When 3C-SiC (No. 216) is calculated with r2SCAN, the energy relative to the R3m structure is 0.13 meV/atom.